r²SCAN+U gives LuCr4Am3O12 in Pm a b-axis electron effective mass of 6.7 m₀ and an electron effective mass along a of 7.1 m₀. r²SCAN+U predicts that MgCrO(PO4) in C2/c has an EFG Vzz (Mg) of -5.08 ×10²¹ V/m², an electric field gradient asymmetry η at the magnesium nucleus of 0.22, an absolute value of eQV_zz/h at the magnesium nucleus of 24.4 MHz, a highest Mg NQR frequency of 7.26 MHz, an EFG Vzz (Cr) of -15.0 ×10²¹ V/m² and an electric field gradient asymmetry η at the chromium nucleus of 0.25. r2SCAN gives Ca8Pd3Ag2 in Cmmm an Im ε_inter at ħω = 3 eV of 2.8 and an Im ε_inter at ħω = 5 eV of 3.1. r2SCAN gives Y2ScPt9 in P4/mmm a heat of formation of -1.1 eV per atom.